Computed values

1. clean Ru(0001) surface, band of the symmetric Ru-O stretch of O bonded to C and three Ru (mixed with the motion of the slab's own bonds; skeletal bend at Ru bonded to O and 9 Ru; one mode per cell) at the reacting site before the step OMe* → O* + CH3* (earlier: OMe is adsorbed alone), computational cell 1.0 nm² in area: rev-vdW-DF2 (remark: such values missed their lab check in r2SCAN+rVV10) harmonic wavenumber 328 cm-1
2. amorphous SiO$_2$ slab bearing 4.1 OH per square nanometer of surface, band of the symmetric Si-O stretch of O bonded to two Si (mixed with the motion of the slab's own bonds; rock of CH2 bonded to C and Si; one mode per cell) at the reacting site before the step O-H* + O-Si(nPr)Cl2* → (O)2Si(nPr)Cl* + HCl (earlier: Si(nPr)Cl3 binds at O-H and loses Cl as HCl), computational cell 1.5 nm² in area: DFT-PBEsol (remark: such values missed their lab check in r2SCAN+rVV10; one small patch, and a learned potential made the glass; less sure, as it couples to atoms that were held) harmonic wavenumber 697 cm-1